{"compound": "TlRaCl3", "space_group": "No. 62", "method": "hybrid DFT (HSE06)", "theoretical energy gap [eV]": 5.09}
{"compound": "La3CN", "space_group": "C2/m", "method": "hybrid DFT (HSE06)", "theoretical energy gap [eV]": 0.00}
{"compound": "EuMg2", "space_group": "No. 191", "method": "DFT (PBE)", "theoretical energy gap [eV]": 0.00}
{"compound": "cotunnite-type ZrO2", "space_group": "Pnma", "method": "hybrid DFT (HSE06)", "theoretical energy gap [eV]": 4.49, "experimental value": "ZrO2 (phase not stated): band gap = 5.8 eV (indirect)"}
{"compound": "LiCuO", "space_group": "I4/mmm", "method": "DD-r²SCANH with spin-orbit coupling", "theoretical energy gap [eV]": 2.82}
{"compound": "CsTlPb", "space_group": "Cm", "system": "no spin", "method": "DFT (r2SCAN)", "theoretical energy gap [eV]": 0.59}
{"compound": "Tl2ZnF4", "space_group": "No. 139", "method": "hybrid DFT (HSE06)", "theoretical energy gap [eV]": 4.79}
{"compound": "Li2MgSn", "space_group": "No. 216", "method": "DFT (r2SCAN)", "theoretical energy gap [eV]": 0.00}
{"compound": "TlTi2F7", "space_group": "No. 139", "method": "DFT (r2SCAN)", "theoretical energy gap [eV]": 1.22}
{"compound": "LaTiSbO6", "space_group": "C2", "method": "hybrid DFT (HSE06)", "theoretical energy gap [eV]": 4.76}
{"compound": "Li2MnSnSe4", "space_group": "No. 82", "method": "r²SCAN+rVV10", "theoretical energy gap [eV]": 1.84, "experimental value": "Li2MnSnSe4 (orthorhombic): band gap = 2.03 eV"}
{"compound": "Li2BaTiSe4", "space_group": "No. 70", "method": "DFT (PBE)", "theoretical energy gap [eV]": 1.34}